Calculated properties

| Formula | Symmetry | Case | Method | Result |
|---|---|---|---|---|
| ordered Hf0.5Ti0.5As0.5P0.5(11-20) surface | P-3m1 | thickness t = 9.0 Å | DFT-PBEsol | average nearest-neighbor distance 2.447 Å; distance between the top and bottom atomic planes of the slab 7.666 Å; closest atom–atom distance 2.316 Å |
| GaAl2PAs2(001) surface | Immm | thickness t = 17.0 Å | DFT-r2SCAN | average nearest-neighbor distance 2.521 Å; distance between the top and bottom atomic planes of the slab 15.27 Å; closest atom–atom distance 2.366 Å |
| Tl2TiCl2Br4 | C2/m | (001) surface, 11.7 Å film | DFT-HSE06 | average nearest-neighbor distance 2.635 Å; distance between the top and bottom atomic planes of the slab 8.993 Å; closest atom–atom distance 2.280 Å |
| DyAgSb2 | P4/nmm | (101) surface, 7.9 Å film | DFT-PBEsol | average nearest-neighbor distance 2.872 Å; distance between the top and bottom atomic planes of the slab 7.549 Å; closest atom–atom distance 2.706 Å |
| Fe3Pd5(110) surface | P4/mmm | thickness t = 9.6 Å | DFT-PBEsol | average nearest-neighbor distance 2.555 Å; distance between the top and bottom atomic planes of the slab 7.718 Å; closest atom–atom distance 2.489 Å |
| ScHf3Pt2 | Pmc21 | (010) surface, 8.1 Å film | DFT-r2SCAN | average nearest-neighbor distance 2.634 Å; distance between the top and bottom atomic planes of the slab 6.715 Å; closest atom–atom distance 2.605 Å |
| Y3Sc2AlN6(010) surface | C2/m | thickness t = 14.7 Å | DFT-r2SCAN | average nearest-neighbor distance 2.170 Å; distance between the top and bottom atomic planes of the slab 13.33 Å; closest atom–atom distance 1.922 Å |
| ordered InP0.8Sb0.2(010) surface | Cm | thickness t = 6.4 Å | DFT-HSE06 | average nearest-neighbor distance 2.562 Å; distance between the top and bottom atomic planes of the slab 5.178 Å; closest atom–atom distance 2.509 Å |
| ErPd2Sn | - | (110) slab, approximately 9 Å thick, with La on the outermost Er sites | DFT-PBEsol | average nearest-neighbor distance 2.783 Å; vertical distance between the top and bottom atoms 8.138 Å; substituent–host NN distance in the slab 2.906 Å |
| TaCoTe5 | Cmcm | nanosheet, 2-layer stack | r2SCAN+rVV10 | average nearest-neighbor distance 2.605 Å; vertical distance between the top and bottom atoms 11.20 Å; average layer-to-layer distance 6.584 Å |
| Ti4GaC2As(11-20) surface | P-6m2 | thickness t = 7.7 Å | DFT-r2SCAN | average nearest-neighbor distance 2.188 Å; distance between the top and bottom atomic planes of the slab 7.220 Å; closest atom–atom distance 1.996 Å |
| SrRhGa3(100) surface | I4mm | thickness t = 8.7 Å | DFT-r2SCAN | average nearest-neighbor distance 2.604 Å; distance between the top and bottom atomic planes of the slab 7.371 Å; closest atom–atom distance 2.375 Å |
| Sc4TiAs5(110) surface | I4/m | thickness t = 11.9 Å | DFT-r2SCAN | average nearest-neighbor distance 2.615 Å; distance between the top and bottom atomic planes of the slab 10.97 Å; closest atom–atom distance 2.537 Å |
| PtAuAgZn | P4mm | (110) surface, 6.1 Å film | DFT-r2SCAN | average nearest-neighbor distance 2.646 Å; distance between the top and bottom atomic planes of the slab 4.419 Å; closest atom–atom distance 2.491 Å |
| CaScTaIr2 | - | (100) slab, approximately 9 Å thick, with Ru on the outermost Ir sites | DFT-PBEsol | average nearest-neighbor distance 2.594 Å; vertical distance between the top and bottom atoms 6.802 Å; substituent–host NN distance in the slab 2.342 Å |
| NbCo2Cu(110) surface | Fm-3m | thickness t = 6.1 Å | DFT-r2SCAN | average nearest-neighbor distance 2.434 Å; distance between the top and bottom atomic planes of the slab 4.270 Å; closest atom–atom distance 2.390 Å |
| LaAu | - | (001) slab, approximately 9 Å thick, with Cu on the outermost Au sites | DFT-PBEsol | average nearest-neighbor distance 2.864 Å; vertical distance between the top and bottom atoms 7.240 Å; substituent–host NN distance in the slab 2.740 Å |
| Ba4Ag2N(010) surface | P21/m | thickness t = 3.8 Å | DFT-r2SCAN | average nearest-neighbor distance 2.553 Å; closest atom–atom distance 2.464 Å |
| HfTaSe2Te2 | C2/m | sheet, 2 layers | r2SCAN+D3(BJ) | average nearest-neighbor distance 2.681 Å; vertical distance between the top and bottom atoms 9.797 Å; average layer-to-layer distance 6.286 Å |
| HfZrTi2S8 | C2/m | sheet, 1 layer | HSE06+D3 | average nearest-neighbor distance 2.448 Å; vertical distance between the top and bottom atoms 2.885 Å; cell parameter a 3.525 Å; cell length b 12.20 Å |
| Ti3Sn | I4/mmm | (100) surface, 8.0 Å film | DFT-r2SCAN | average nearest-neighbor distance 2.797 Å; distance between the top and bottom atomic planes of the slab 6.403 Å; closest atom–atom distance 2.756 Å |
| CsO3(001) surface | P21/c | thickness t = 7.7 Å | DFT-PBEsol | average nearest-neighbor distance 1.755 Å; distance between the top and bottom atomic planes of the slab 6.236 Å; closest atom–atom distance 1.316 Å |
| ZrRuCoGa(110) surface | F-43m | thickness t = 8.6 Å | DFT-r2SCAN | average nearest-neighbor distance 2.570 Å; distance between the top and bottom atomic planes of the slab 6.681 Å; closest atom–atom distance 2.484 Å |
| BaMoFeP2(100) surface | I-4m2 | thickness t = 7.7 Å | DFT-PBEsol | average nearest-neighbor distance 2.495 Å; distance between the top and bottom atomic planes of the slab 5.807 Å; closest atom–atom distance 2.224 Å |